Computed values

compound  symmetry  system  method  result
Y8CGe3Te4  R-3m  arsenic dopant on a germanium site, 1 in 6  rev-vdW-DF2  theoretical energy of the lowest unoccupied state relative to the highest occupied state 0.000 eV
Cd5SeTe4 (100) surface  Imm2  9.1 Å film  PBEsol  ionization energy 5.36 eV